Calculations on a free-standing HfO2 slab (parent phase: tetragonal P42/nmc, orientation: (101), cation layers: 6) (planes indexed in a 3.6 Å × 3.6 Å × 5.2 Å cell, no surface passivation, 2 substitutional Gd (Hf site, 2nd cation layer) and 1 vacant O site per 45 Å² cell) with r2SCAN on r2SCAN+rVV10 geometries (remark: the same calculation in r2SCAN+rVV10 missed its lab check; the doped film is only metastable; the doped film is only metastable with the dopants in the middle) yield a segregation energy relative to the film center (negative if favorable) of -0.498 eV per Gd.